First-principles data

(11-20) AuCu<sub>2</sub>Sn<sub>3</sub> surface (R-3), 10.9 Å film by HSE06 (remark: doubtful: it includes the strain energy of another functional's geometry) → surface energy 0.77 J/m2
NaBeSb (P6<sub>3</sub>/mmc), silicon incorporated on the antimony sublattice, 1 in 8 by HSE06 (remark: doubtful: it includes the strain energy of another functional's geometry) → substitution energy 2.06 eV
Ta<sub>2</sub>NbGa<sub>2</sub> (P4/mbm) by SevenNet-l3i5 (machine-learned potential) → elastic constant C44 84.24 GPa, Poisson's ratio (Hill average) 0.332, longitudinal speed of sound in a polycrystal 4.868 km/s, transverse speed of sound in a polycrystal 2.444 km/s, elastic Debye temperature 318.0 K
RuRhNi3 (Cm) by r²SCAN+rVV10 → density of states within about 0.4 eV of the Fermi level 1.395 states/eV per atom
Cd<sub>6</sub>ZnHg<sub>3</sub>Se<sub>2</sub>Te<sub>8</sub> (Pm) by PBEsol → energy of mixing from Cd3Hg2SeTe4 and Cd3Zn2SeTe4 in the R3m structure 1.083 meV/atom
Zn<sub>2</sub>Si<sub>2</sub>PSb<sub>2</sub>As (C2) by HSE06 → calculated band gap 1.10 eV
LaPt<sub>3</sub>Sb (I4mm), neutral vacant platinum site (9-fold site), 25-atom cell, from the pure elements by optPBE-vdW (remark: doubtful: it includes the strain energy of another functional's geometry) → formation energy 1.41 eV
TiAuAl<sub>2</sub> (P4/mmm), neutral vacant gold site, 32-atom cell by r2SCAN → mean outward shift of the defect site's first shell of neighbours -0.027 Å, largest shift of a host atom 0.030 Å
Ta<sub>2</sub>Mo<sub>4</sub>BC<sub>3</sub> (Amm2) by TM → formation energy -0.03 eV/atom
YAgSe<sub>2</sub> (P-3m1) by PBEsol → bulk modulus 68 GPa
NbWMo<sub>2</sub>Te<sub>8</sub> (P-6m2), bismuth incorporated on the tellurium sublattice (site 1 of 4), 1 in 32 by r²SCAN+rVV10 → lattice constant a 3.585 Å, lattice constant c 27.96 Å, mean distance from the doped site to its 3 nearest neighbours 2.844 Å, change in volume per atom -0.537 %
Sc<sub>2</sub>PN (P4/mmm) by r2SCAN → calculated band gap 0.00 eV
Au<sub>4</sub>AgIn<sub>3</sub>Bi<sub>2</sub> (P3m1), tin incorporated on the bismuth sublattice (11-fold site), 1 in 6 by r2SCAN → density of states within about 0.4 eV of the Fermi level 0.372 states/eV per atom
(100) Zr<sub>2</sub>MoGe<sub>2</sub> surface (P4/mbm), 10.2 Å film by PBEsol+DMFT → largest lasting moment of a d shell in the paramagnet 0.267 μB, largest instantaneous moment of a d shell 1.807 μB, mass enhancement of the quasiparticles 1.087
MgPd<sub>2</sub>Ga (P6<sub>3</sub>/mmc), neutral vacant magnesium site, 32-atom cell by PBEsol → density of states within about 0.4 eV of the Fermi level 0.390 states/eV per atom
Cu2HgSnSSe3 (Cm), In substituting for Sn, 1 in 4 by PBEsol → substitution energy -0.25 eV